Calculated properties

Q: What does r²SCAN give for rhodium sesquisulfide (P21/m)?
A: The calculated density is 5.67 g/cc and the cohesion energy is 4.51 eV/atom.
Experimentally, Rh2S3 (Pbcn) has a cohesive energy of 4.61 eV per atom. Experimentally, Rh2S3 (orthorhombic, Pbcn) has a density of 6.4 g/cm³.